Formula & Space group & Case & Method & Defect formation enthalpy ΔH$_{f}$ [eV] \\
\hline
In1 La4 Zn2 & R-3m & neutral O interstitial, 28-atom cell, from the pure elements & GGA-PBEsol & -4.9 \\
O3-sodium titanium disulfide & R-3m & neutral Na self-interstitial, 28-atom cell, from the pure elements & PET-MAD-S 1.6 (machine-learned potential) & 1.7 \\